Simulation summary

r2SCAN+rVV10 predicts that the reaction N-H* + N-Ga(NH2)2* → (N)2Ga(NH2)* + NH3 (condensation; following N-H* + GaMe3 → N-GaMe2* + CH4 and then N-GaMe2* + NH3 → N-GaMe(NH2)* + CH4 and then N-GaMe(NH2)* + NH3 → N-Ga(NH2)2* + CH4; the grafted Ga is bonded to one N and one NH2 of the surface) on AlN(10$\bar{1}$0) with full NH$_{2}$ coverage of the surface Al sites and full H coverage of the surface N sites (one per site) (lateral cell area of 0.93 nm²) (remark: not checked against measurements) has a reaction energy (to the separated products) of 1.98 eV, a reaction energy (to the separated products, at the best site found) of 1.60 eV, a reaction energy (to the adsorbed products, before desorption) of 0.45 eV and a desorption energy of the gaseous product of 1.53 eV.

PBEsol ΔSCF on r2SCAN+rVV10 geometries predicts that a C atom (bonded to 3 H and Al; C-Al 1.93 Å) of intact adsorbed AlMe2Cl on F-terminated amorphous HfO$_{2}$ (6.7 F nm⁻²) (adsorbed at a surface density of 0.84 × 10¹⁴ per cm²) (remark: not checked against measurements; one small patch, and a learned potential made the glass; the surface is metastable, as it has a lower form) has a core-level C 1s binding-energy shift (relative to C bonded to 3 H and Al in gaseous AlMe2Cl) of -1.65 eV.

CCSD(T)//ωB97X-D3(BJ) gives the vapor-phase conversion of ZnH(C$_{2}$H$_{5}$) and SiH$_{4}$ into ZnH$_{2}$ and SiH$_{3}$CH$_{2}$CH$_{3}$ by exchange of ligands (remark: not checked against measurements; its basis overbinds saddles with such heavy atoms, so the barrier is probably too low) an activation enthalpy at 298 K (from separated reactants, singlet path) of 122.9 kJ/mol.

PBE0-D3(BJ)//ωB97X-D3(BJ) predicts that dissociative ionization of gas-phase SeH(NiPr$_{2}$) by electron impact to give Se(NiPr$_{2}$)⁺ + H + 2e⁻ (remark: not checked against measurements) has a thermochemical threshold energy at 0 K of 9.86 eV.

TASK gives an oxygen vacancy with H added, close to the interface between SiO$_{2}$ and Si(001) (model 3) (Si side of interface 1, d = 0.3 Å) (remark: one site in one model; a metastable level in HSE06; the same calculation in HSE06 missed its lab check) a transition level above valence band of Si (+1/0) of 0.62 eV and a transition level above valence band of Si (0/-1) of 0.51 eV.

r2SCAN+rVV10 gives the reaction Si-O-H* + SiH3(NiPr2) → Si-O-SiH3* + HNiPr2 (next cycle's ligand exchange; following O-H* + SiCl4 → O-SiCl3* + HCl and then O-SiCl3* + H2O → O-SiCl2(OH)* + HCl and then O-SiCl2(OH)* + H2O → O-SiCl(OH)2* + HCl and then O-SiCl(OH)2* + H2O → O-Si(OH)3* + HCl; the grafted Si is bonded to one O of the surface) on α-cristobalite SiO$_{2}$(101) surface with 4.9 single silanol groups/nm² (lateral cell size 1.63 nm²) a length of the new Si-O bond in the product of 1.64 Å and a length of the new H-O bond in the product of 0.96 Å.

rev-vdW-DF2//r2SCAN+rVV10 predicts that the reaction Hf(OCH3)3* + F* + CH3OH(g) → Hf(OCH3)4* + HF(g) at the added Hf atom (originally bonded to 6 F) on HfF4(100) with one added HfF4 unit (1.52 nm² cell) (remark: not checked against measurements) has a reaction energy of the ligand's uptake of 0.53 eV.

DFT-r2SCAN gives vacancy-mediated migration of Fe in tantalum disilicide (space group No. 180) (on the Ta sublattice, in a pair with one Ta vacancy) (remark: not checked against measurements; an upper bound; a lower path may be missing; activation energies built on it missed their lab check) a migration barrier (along [010]) of 5.52 eV, a upper bound on the migration barrier (in all three dimensions) of 5.65 eV and a top of the highest hop in which the guest moves (above the lowest guest-vacancy pair) of 3.94 eV.

rev-vdW-DF2//r2SCAN+rVV10 gives the removal of one surface atom as Ru(g) on initially clean Ru(10$\bar{1}$0) after adsorption of 1.1 S atoms per nm² (A = 0.92 nm² per surface cell) (remark: not checked against measurements; an upper bound; its electronic state is in doubt; r2SCAN+rVV10's magnetism here may be an artefact) a removal energy (at the easiest site found, with any ligands taken from the surface) of 8.27 eV.

DFT-HSE06 gives the H–In complex (H$_{i}$–In$_{Sn}$) in rutile tin dioxide (space group No. 136) (charge +1, spin 1/2, about C1 symmetry, nucleus: O with 2 Sn at 2.17 to 2.18 Å and 1 In at 2.30 Å, with the most spin) a net p spin on the atom (in its PAW sphere) of 0.715 electrons.

ωB97X-D3(BJ) gives the vapor-phase conversion of MoBr$_{4}$ into MoHBr$_{4}$I via HI oxidative addition (remark: a species has a lower, rearranged form) a I-H distance (broken bond, in the product) of 2.47 Å, a I-H Mayer bond order (broken bond, in the product) of 0.00, a Mo-I distance (new bond in the product) of 2.53 Å, a Mo-I Mayer bond order (new bond in the product) of 1.42, a Mo-H distance (new bond in the product) of 1.61 Å and a Mo-H Mayer bond order (new bond in the product) of 0.80.

B3LYP-D4/C-PCM gives the intermediate of the SiH$_{2}$(GeH$_{3}$)-GeH$_{3}$ + HF reaction (SiGe cluster model, Si–Ge cleavage, in water) (2 further explicit waters, etchant at 1 mol/L, associative path; at this point: adduct) a Si-Ge distance (bond to the leaving group) of 2.624 Å, a Si-F distance (new bond) of 1.755 Å and an angle between the new bond and the bond to the leaving group of 176 degrees.